First-principles data

- LaYO4 (P1), +4.5% biaxial strain in the (010) plane: r²SCAN (remark: without LO-TO splitting) top zone-centre optical mode 847 1/cm